Simulation summary

Crystal  System  Theory  Bond length C-H [Å]  Shortest bond length C-C [Å]  Longest bond length C-C [Å]  Bond length C-Y [Å]  Height above the adsorbate-free surface's top heavy atom [Å]
α-cristobalite SiO2(101) surface with 4.9 single silanol groups per nm²  C atom (bonded to H, 2 C and Y; one of 12 alike) of intact adsorbed Y(MeCp)3, adsorbate coverage of 0.61 per nm²  r2SCAN+rVV10  1.08  1.41  1.42  2.68  3.4